Q: What does r2SCAN+rVV10 give for the reaction C4H10O3P* → C4H10O2P* + O* at a full inhibitor layer of butylphosphonic acid (bound by BuPO3H2 → PC4H10O3* + ½ H2; 5.4 per nm²) on clean copper (111) surface (1.48 nm² cell) (remark: this method missed its lab check on layers' densities and losses; other bonds change too; the products may lie far above their lowest places)?
A: The heat of reaction at the DFT energy level (ΔE), to adsorbed products is 2.04 eV.

Task: estimate the rev-vdW-DF2 result for the HF* → F* + H* step on silicon-terminated C54-TiSi$_{2}$(111) (remark: not checked against measurements).
Answer: ΔE$_{rxn}$ (species adsorbed separately) -1.18 eV

Q: What does optB88-vdW//rev-vdW-DF2 give for the fragmentation of adsorbed Mo(CO)₄ into Mo(CO)₃ and CO adspecies on Si-terminated Mo₅Si₃(110) (remark: this method puts whole depositions too far uphill)?
A: The ΔE$_{rxn}$ (species adsorbed separately) is -0.36 eV.

Q: What does ωB97M-V//r2SCAN+rVV10 with a CCSD(T) cluster correction give for the etch step (*Si)SiH2(OH) → *Si(OH) + SiH2(g) (SiH2 leaving) on H-terminated Si(111) with one H per top-layer Si atom (1.15 nm² cell) (remark: r2SCAN+rVV10 missed its lab check on desorption; a structure isn't fully relaxed)?
A: The ΔE$_{rxn}$ (to separated products) is 2.87 eV.

Q: What does optB88-vdW//rev-vdW-DF2 give for the bond scission of adsorbed Ru(C$_{2}$H$_{5}$) that gives Ru(CH$_{3}$CH)* and H* on ruthenium (10$\bar{1}$1) (remark: this method puts whole depositions too far uphill)?
A: The ΔE$_{rxn}$ (species adsorbed separately) is 0.02 eV.

Q: What does optB88-vdW//r2SCAN+rVV10 give for the reaction Ru(tmm)(CO)3 → Ru(tmm)(CO)2* + CO (Ru(tmm)(CO)3 = tricarbonyl(trimethylenemethane)ruthenium) on TiN(111), with a full layer of O in the places of the next N, and H on one O in three (0.93 nm² cell) (remark: not checked against measurements)?
A: The reaction energy from the separated reactants to the adsorbed products is 0.13 eV, the E(separated products) − E(separated reactants) is 0.41 eV and the energy cost of desorbing the volatile by-product is 0.28 eV.

Q: What does rev-vdW-DF2//r2SCAN+rVV10 give for the reaction MoO2Br* + H2 → MoHOBr(OH)* on amorphous Si3N4 with 4.3 NH2 and 4.3 NH per nm², carrying the product of N-H* + MoO2Br2 → N-MoO2Br* + HBr (1.16 nm² cell) (remark: not checked against measurements; its edge-sharing tetrahedra may be unusually reactive; one patch of a glass that a learned potential made; the precursor's own reaction is doubtful; the slab has a lower form)?
A: The reaction energy from the separated reactants to the adsorbed products is 0.67 eV.

Q: What does RPBE//rev-vdW-DF2 give for the reaction CoCl2* + Si* → CoCl* + SiCl* on Co/Si-terminated CoSi(100) (remark: this method puts whole depositions too far uphill)?
A: The ΔE$_{rxn}$ (species adsorbed separately) is 0.32 eV.

Q: What does r2SCAN+rVV10 give for the reaction ZnEt2 → ZnC2H5* + C2H5* (ZnEt2 = diethylzinc) on clean molybdenum (110) surface (1.12 nm² cell) (remark: not checked against measurements)?
A: The reaction energy from the separated reactants to the adsorbed products is -2.76 eV.

Q: What does optB88-vdW//rev-vdW-DF2 give for the reaction SiH$_{4}$* + Cl* → SiH$_{3}$* + HCl* on Si-terminated tetragonal MoSi$_{2}$(112) (remark: not checked against measurements)?
A: The ΔE$_{rxn}$ (species adsorbed separately) is 0.73 eV.

Task: estimate the RPBE//rev-vdW-DF2 result for the reaction CHF2* → CF2* + H* on Rh(111) (remark: not checked against measurements).
Answer: ΔE$_{rxn}$ (species adsorbed separately) -0.23 eV

Task: estimate the rev-vdW-DF2 result for the reaction Mo((CH3)3CNH)(NH)* + H* → Mo(NH)* + (CH3)3CNH2* on Mo/N-terminated β-Mo2N(001) (remark: this method puts whole depositions too far uphill; the program warned about an electronic state).
Answer: ΔE$_{rxn}$ (species adsorbed separately) 1.27 eV

Q: What does r2SCAN+rVV10 give for the reaction CH3* → CH2* + H* (decomposition of an adsorbed fragment; the group's H moves to a surface C atom that is two bonds from its site) at two neighbouring atoms of a step's edge (C-CH3 and bare C) on stepped (0001) surface of 4H-SiC (bilayer step height), all other surface sites capped by H (2.62 nm² cell) (remark: not checked against measurements)?
A: The energy of reaction is -0.28 eV.

Q: What does rev-vdW-DF2 give for *TaI$_{5}$ → *TaI$_{4}$ + *I on Al$_{3}$Ta(110) (Al-terminated) (remark: this method puts whole depositions too far uphill)?
A: The ΔE$_{rxn}$ (species adsorbed separately) is -1.35 eV.

Task: estimate the rev-vdW-DF2 result for the reaction Cu(Me-amd)* + H* → Cu* + HMe-amd* on Al-terminated θ-CuAl2(001) (HMe-amd: N,N'-dimethylacetamidine, Me-amd: N,N'-dimethylacetamidinate) (remark: this method puts whole depositions too far uphill; the surface itself rearranges).
Answer: ΔE$_{rxn}$ (species adsorbed separately) -0.16 eV

Q: What does rev-vdW-DF2//r2SCAN+rVV10 give for the reaction NH2* + H* → NH3(g) (recombinative desorption) at an adatom and the nearest rest atom (N-H and In-NH2) on otherwise H-covered InN(0001)-2×2 with N adatoms (1.30 nm² cell) (remark: not checked against measurements)?
A: The ΔE$_{rxn}$ (adsorbed products, before desorption) is 1.40 eV.

Q: What does RPBE//rev-vdW-DF2 give for the reaction SiCl3I* → SiCl2I* + Cl* on Si-terminated Mo3Si(110) (remark: not checked against measurements; an adsorbed state has a lower form, perhaps behind a barrier)?
A: The ΔE$_{rxn}$ (species adsorbed separately) is -0.98 eV.

Task: estimate the RPBE//rev-vdW-DF2 result for the reaction Ir(EtCp)(cod)* → Ir(EtCp)* + cod* on Ir(111) (cod: 1,5-cyclooctadiene) (remark: this method puts whole depositions too far uphill).
Answer: ΔE$_{rxn}$ (species adsorbed separately) -0.98 eV

Q: What does optB88-vdW//rev-vdW-DF2 give for the reaction SiH3N(C(CH3)(NCH(CH3)2))(CH(CH3)2)* → iPr-amd* + SiH3* on Ni-terminated δ-Ni2Si(100) (axes b < a < c) (iPr-amd: N,N'-diisopropylacetamidinate) (remark: not checked against measurements)?
A: The ΔE$_{rxn}$ (species adsorbed separately) is -0.51 eV.

Task: estimate the rev-vdW-DF2//r2SCAN+rVV10 result for the reaction Mo(CO)5* + H2 → Mo(CO)4(H2)* + CO on AlN(0001), with NH2 on three in four of the top Al atoms and NH3 on the rest, carrying the product of Mo(CO)6 → Mo(CO)5* + CO (1.00 nm² cell) (remark: not checked against measurements; the polar slab has an unscreened field).
Answer: reaction energy from the separated reactants to the adsorbed products 0.98 eV, E(separated products) − E(separated reactants) 1.15 eV and energy cost of desorbing the volatile by-product 0.16 eV

Q: What does r2SCAN+rVV10//rev-vdW-DF2 give for the reaction SiBr3I* → SiBr3* + I* on Si-terminated TaSi2(10-12) (remark: not checked against measurements; the surface itself rearranges)?
A: The ΔE$_{rxn}$ (species adsorbed separately) is -1.59 eV.

Q: What does rev-vdW-DF2//r2SCAN+rVV10 give for the reaction O-Hf(C5H5)(NMe2)2* + OH → O-Hf(C5H5)(NMe2)(OH)* + NMe2 (ligand's substitution by a radical; following O-H* + HfCp(NMe2)3 → O-Hf(C5H5)(NMe2)2* + HNMe2; the grafted Hf is bonded to two O of the surface) on hydroxylated m-HfO$_{2}$($\bar{1}$11) with 2.3 terminal and 2.3 bridging OH groups per nm² (1.31 nm² cell) (remark: not checked against measurements)?
A: The E(separated products) − E(separated reactants) is -2.27 eV.

Q: What does optB88-vdW//rev-vdW-DF2 give for the reaction CH3CH* → CH3* + CH* on Al-terminated Al3Ti(110) (remark: not checked against measurements)?
A: The ΔE$_{rxn}$ (species adsorbed separately) is 0.12 eV.

Task: estimate the r2SCAN+rVV10//rev-vdW-DF2 result for the reaction cyclo[CH(SiCl$_{3}$)CHCHCHCH]* → cyclo[CH(SiCl$_{2}$)CHCHCHCH]* + Cl* on Si-terminated NbSi$_{2}$(10$\bar{1}$2) (remark: not checked against measurements).
Answer: ΔE$_{rxn}$ (species adsorbed separately) -0.85 eV

Task: estimate the rev-vdW-DF2 result for the reaction cyclo[C(CHCH2)CHCHCHCH]* → cyclo[C(CHCH)CHCHCHCH]* + H* on Al-terminated RuAl(100) (remark: not checked against measurements).
Answer: ΔE$_{rxn}$ (species adsorbed separately) 0.70 eV

Task: estimate the rev-vdW-DF2 result for loss of one H atom from adsorbed CH$_{3}$CCH$_{2}$ to the surface, forming CH$_{2}$CCH$_{2}$* and H*, on Si-terminated WSi$_{2}$(112) in the tetragonal phase (remark: not checked against measurements).
Answer: ΔE$_{rxn}$ (species adsorbed separately) 0.01 eV

Q: What does HSE06-D3(BJ)//r2SCAN+rVV10 give for the reaction SiCl4 → SiCl3* + Cl* on clean p(2×2)-reconstructed Ge(100) surface with asymmetric dimers (1.28 nm² cell) (remark: not checked against measurements)?
A: The reaction energy from the separated reactants to the adsorbed products is -1.94 eV.

Task: estimate the rev-vdW-DF2 result for the reaction ScBr* + H* → Sc* + HBr* on Al/Sc-terminated Al3Sc(111) (remark: this method puts whole depositions too far uphill).
Answer: ΔE$_{rxn}$ (species adsorbed separately) 2.81 eV

Q: What does r2SCAN+rVV10 give for the reaction [I]* + MoCl5 → Cl* + [I]MoCl4* at a full inhibitor layer of iodoethane (bound by EtI → C2H4* + I* + ½ H2; 2.7 per nm²) on bare W(110) (1.48 nm² cell) (remark: not checked against measurements)?
A: The reaction energy from the separated reactants to the adsorbed products is -1.39 eV and the E(separated products) − E(separated reactants) is 1.30 eV.

Q: What does optB88-vdW//r2SCAN+rVV10 give for the reaction O-H* + SiMe2(NMe2)2 → O-SiMe2(NMe2)* + HNMe2 (SiMe2(NMe2)2 = bis(dimethylamino)dimethylsilane) on a-TiO$_{2}$ with an OH site density of 4.1 sites/nm² (1.46 nm² cell) (remark: not checked against measurements; one patch of a glass that a learned potential made)?
A: The reaction energy from the separated reactants to the adsorbed products is -2.21 eV, the E(separated products) − E(separated reactants) is -1.45 eV and the energy cost of desorbing the volatile by-product is 0.76 eV.

Q: What does rev-vdW-DF2//r2SCAN+rVV10 give for the reaction O-H* + SiMe3(NMe2) → O-SiMe3* + HNMe2 (SiMe3(NMe2) = (dimethylamino)trimethylsilane) on a-Al$_{2}$O$_{3}$ with an OH site density of 7.2 sites/nm² (1.11 nm² cell) (remark: not checked against measurements; one patch of a glass that a learned potential made; the slab has a lower form)?
A: The E(separated products) − E(separated reactants) is -0.95 eV.

Q: What does r2SCAN+rVV10//rev-vdW-DF2 give for the reaction TaNI4* → TaNI3* + I* on N-terminated ε-TaN(10-11) (remark: this method puts whole depositions too far uphill)?
A: The ΔE$_{rxn}$ (species adsorbed separately) is -1.36 eV.